Simulation summary

DD-PBE0 on r2SCAN+rVV10 geometries predicts that CaTiO3 (perovskite, 8 f.u. cell, 5 Hf in place of Ti) (SG P1, 1 SQS cell, unstressed) (remark: not checked against measurements) has a calculated bandgap energy of 4.85 eV.
hybrid DFT (HSE06) gives Gd/Nb co-doped tetragonal ZrO2 (P42/nmc) with 6.25% Gd and 6.25% Nb on the cation sites (fully relaxed, single Zr28Gd2Nb2O64 SQS) (remark: not checked against measurements; 4f levels left out) a calculated bandgap energy (counting any defect levels) of 4.99 eV.
hybrid DFT (HSE06) gives P42/nmc-phase ZrO2 with 4.69% O-site vacancies left uncompensated (fully relaxed Zr32O61 supercell) (remark: not checked against measurements) a calculated bandgap energy (counting any defect levels) of 1.77 eV.
HSE06 on r2SCAN+rVV10 geometries gives polar orthorhombic (Pca21) ZrO2 with Y on 6.25% of the cation sites and compensating vacancies on 1.56% of the O sites (clamped to the polar phase's (001) plane at -1% biaxial strain, in its own lowest orientation, one quasi-random Zr30Y2O63 cell) (remark: not checked against measurements) a calculated bandgap energy (counting any defect levels) of 4.85 eV.
DFT (LDA) gives polar orthorhombic (Pca21) ZrO2 with Sr on 3.12% of the cation sites and compensating vacancies on 1.56% of the O sites (stress-free, one quasi-random Zr31SrO63 cell) (remark: not checked against measurements) a calculated bandgap energy (counting any defect levels) of 3.49 eV.
DFT (LDA) predicts that orthorhombic Pca2₁ HfO2 (+3% biaxial strain in the (111) plane of the film) (remark: not checked against measurements) has a calculated bandgap energy of 4.28 eV.
r2SCAN+rVV10 predicts that monoclinic (P21/c) ZrO2 with Nd on 6.25% of the cation sites and compensating vacancies on 1.56% of the O sites (clamped to the polar phase's (001) plane at +2% biaxial strain, in its own lowest orientation, one quasi-random Zr30Nd2O63 cell) (remark: not checked against measurements; 4f levels left out) has a calculated bandgap energy (counting any defect levels) of 3.84 eV.
DFT (PBEsol) gives KNbO3 crystallized in a perovskite lattice ((001) film at +1% biaxial strain, space group Amm2) (remark: not checked against measurements) a calculated bandgap energy of 2.00 eV.
DFT (PBEsol) gives zinc blende AlN with Mg on 8.33% of the cation sites and Hf on 8.33% of the cation sites (stress-free, one quasi-random Al40Mg4Hf4N48 cell) (remark: the same calculation in HSE06 missed its lab check) a calculated bandgap energy (counting any defect levels) of 2.11 eV.
HSE06 on r2SCAN+rVV10 geometries predicts that polar orthorhombic (Pca21) Hf0.5Zr0.5O2 with Be on 3.12% of the cation sites and compensating vacancies on 1.56% of the O sites ((001) film at -2% biaxial strain, one quasi-random Zr16Hf15BeO63 cell) (remark: not checked against measurements) has a calculated bandgap energy (counting any defect levels) of 5.48 eV.
DFT (r2SCAN) predicts that tetragonal (P42/nmc) HfO2 with La on 12.5% of the cation sites and compensating vacancies on 3.12% of the O sites (clamped to the polar phase's (111) plane at +2% biaxial strain, in its own lowest orientation, one quasi-random Hf28La4O62 cell) (remark: not checked against measurements; the tetragonal cell is distorted, and is tetragonal only on average) has a calculated bandgap energy (counting any defect levels) of 4.66 eV.
HSE06 on r2SCAN+rVV10 geometries gives antipolar Pbca-ZrO2 with 12.5% of the host cations replaced by lutetium and 12.5% by tantalum (fully relaxed, single Zr24Lu4Ta4O64 SQS) (remark: not checked against measurements) a calculated bandgap energy (counting any defect levels) of 5.07 eV.